With DFT-PBEsol, we obtain for substitutional O on the N site (O_N) in InCo₂FeN (space group P4/mmm) (1 out of 6) a lattice constant a of 3.809 Å, a lattice constant c of 3.812 Å, a mean distance from the doped site to its 6 nearest neighbours of 1.951 Å and a change in volume per atom of 0.784 %.
With DFT-HSE06, we obtain for F$_3$FrPb (space group Pm$\bar{3}$m) a calculated widest gap near the Fermi level of 3.895 eV and a calculated gap between filled and empty levels of 3.895 eV.
With AM05, we obtain for a neutral Ca vacancy in CaRh2Ge2 (space group P4/nmm) (30-atom cell, from the pure elements) (remark: doubtful: it includes the strain energy of another functional's geometry) a formation energy of 3.40 eV.
With r2SCAN0, we obtain for a Zn$_{\mathrm{Ga}}$ center in BaGa$_4$O$_8$Sr (space group Imm2) (1 in 8) (remark: doubtful) a calculated widest gap near the Fermi level of 3.554 eV.
With DFT-r2SCAN, we obtain for the (100) surface of Ti2Co2Cu (space group P4/mbm) (13.3 Å film) a density of states within about 0.2 eV of the Fermi level of 0.799 states/eV per atom.
Calculations on a Cl$_{\mathrm{Te}}$ center (3-fold site) in Rh$_5$Te$_8$ (space group P$\bar{3}$m1) (1 in 16) with HLE17 yield a density of states within about 0.4 eV of the Fermi level of 0.550 states/eV per atom.
Calculations on K$_2$PdS$_2$ (space group Pbam) with DFT-HSE06 yield a volume of 24.7 Å³ per atom.
With DFT (LDA), we obtain for CrN$_3$Zr$_2$ (space group Immm) a density of states within about 0.2 eV of the Fermi level of 0.311 states/eV per atom, a spin polarisation near the Fermi level of -7.67 % and a largest spin moment on one atom of 2.750 μB.
With rev-vdW-DF2, we obtain for Re substituting for W (site 2 of 2) in TaW3Mo4 (space group Pmmm) (1 in 12) (remark: doubtful: it includes the strain energy of another functional's geometry) a substitution energy of 0.12 eV.
With DFT-HSE06, we obtain for the (311) Cu3Au-type CrPt$_3$ surface (7.0 Å film) a density of states within about 0.2 eV of the Fermi level of 0.517 states/eV per atom and a spin polarisation near the Fermi level of 7.29 %.
With rev-vdW-DF2, we obtain for the (100) MoNb$_5$Ti$_2$ surface (space group I4/mmm) (9.1 Å film) a work function of 4.84 eV.
With DFT-PBEsol, we obtain for the (010) surface of MgZrNi2 (space group Amm2) (6.7 Å film) a work function of 3.75 eV.
Calculations on ordered CdSe$_{0.75}$Te$_{0.25}$ (space group Pm) with TASK yield a calculated widest gap near the Fermi level of 1.683 eV and a calculated gap between filled and empty levels of 1.683 eV.
Calculations on CaMgSe$_4$Zn$_2$ (space group Amm2) with PET-OMAD-S (machine-learned potential) yield a formation energy of -0.99 eV per atom.
Calculations on Bi substituting for Mn (5-fold site) in Mn3N2 (space group I4/mmm) (1 in 24) with vdW-DF2 (remark: doubtful: it includes the strain energy of another functional's geometry) yield a substitution energy of 5.76 eV.
With DFT-HSE06, we obtain for GaRhV$_6$ (space group Pm$\bar{3}$) a density of states within about 0.4 eV of the Fermi level of 0.681 states/eV per atom.
With rigid-ion Morse (force field), we obtain for GeO$_8$SiSnZr (space group I$\bar{4}$m2) an elastic constant C44 of 43.15 GPa, a highest zone-centre vibration of the computed cell of 1072 cm⁻¹, an energy of mixing from Sn2SiGeO8 and Zr2SiGeO8 in the I-4m2 structure of 17.73 meV/atom, a Poisson's ratio (Hill average) of 0.355, a longitudinal speed of sound in a polycrystal of 7.731 km/s and a transverse speed of sound in a polycrystal of 3.665 km/s.
Calculations on a Zn$_{\mathrm{Ge}}$ center in Ge$_2$Mg$_6$Sr (space group P4/mmm) (1 in 8) with DFT-PBEsol yield a density of states within about 0.4 eV of the Fermi level of 0.346 states/eV per atom.
Calculations on a neutral Vac$_{\mathrm{Ba}}$ center in BaITe (space group C2/m) (30-atom cell) with DD-r2SCANH yield a calculated widest gap near the Fermi level of 2.658 eV and a calculated gap between filled and empty levels of 2.658 eV.
With DFT-r2SCAN, we obtain for LaAuS2 (space group C2/m) a volume of 28.5 Å³ per atom.
Calculations on a neutral Hf$_{\mathrm{Cr}}$ center in Cr$_2$Hf$_2$N$_5$Zr (space group R$\bar{3}$m) (40-atom cell, from the pure elements) with MACE-MPA-0 (machine-learned potential) yield a formation energy of -2.75 eV.
Calculations on Ba3CaZn4Sn4 (space group C2/m) with DFT-PBEsol yield a formation energy of -0.52 eV per atom.
With MS-PBEl, we obtain for a W$_{\mathrm{Ir}}$ center (site 1 of 2) in IrTa (space group Pmma) (1 in 12) (remark: doubtful: it includes the strain energy of another functional's geometry) a substitution energy of 1.92 eV.
With MS-B86bl, we obtain for a C$_{\mathrm{N}}$ center (site 2 of 3) in As$_2$In$_6$N$_3$P (space group Cm) (1 in 9) (remark: doubtful: it includes the strain energy of another functional's geometry) a substitution energy of 1.44 eV.
Calculations on Nb$_2$PtZr (space group Ama2) with PET-OMAD-S (machine-learned potential) yield a shear modulus (Hill average) of 71.77 GPa, a Young's modulus (Hill average) of 189.1 GPa, a highest zone-centre vibration of the computed cell of 260.3 cm⁻¹, an energy of mixing from Nb3Pt and Zr3Pt in the Pm-3n structure of 8.096 meV/atom, a Poisson's ratio (Hill average) of 0.318 and a longitudinal speed of sound in a polycrystal of 4.920 km/s.
With DFT-r2SCAN, we obtain for the (010) Bi$_5$TeY$_6$ surface (space group C2/m) (6.6 Å film) a density of states within about 0.2 eV of the Fermi level of 0.494 states/eV per atom.
With MACE-MPA-0 (machine-learned potential), we obtain for the (110) surface of RhCo2Al3 (space group P4/mmm) (4.1 Å film) a surface energy of 2.06 J/m².
Calculations on CrMoPt6 (space group P-6m2) with optB88-vdW yield a magnetic moment of 0.36 μB per atom.
Calculations on CoGdPb$_2$Si (space group Fmm2) with PET-OMat-S (machine-learned potential) yield a shear modulus (Hill average) of 24.15 GPa, a Young's modulus (Hill average) of 65.02 GPa, an energy of mixing from GdCoSi3 and GdCoPb3 in the I4mm structure of 126.7 meV/atom, a Poisson's ratio (Hill average) of 0.346, a longitudinal speed of sound in a polycrystal of 3.268 km/s and a transverse speed of sound in a polycrystal of 1.584 km/s.
With DFT-PBEsol, we obtain for a neutral Cu vacancy in Nb2CuZn3 (space group P63/mmc) (36-atom cell, from the pure elements) a formation energy of 1.80 eV.
With HSE12s, we obtain for a Co$_{\mathrm{Ni}}$ center in Mn$_3$Ni (space group Fmmm) (1 in 8) a density of states within about 0.4 eV of the Fermi level of 0.222 states/eV per atom, a spin polarisation near the Fermi level of -15.46 %, a net spin moment of the cell of 73.72 μB and a largest spin moment on one atom of 3.877 μB.
With N12, we obtain for CoNi (space group R$\bar{3}$m) a magnetic moment of 1.06 μB per atom. When Co0.5Ni0.5 (alloy, Fm-3m) is measured, the saturation moment per atom is 1.14 μB.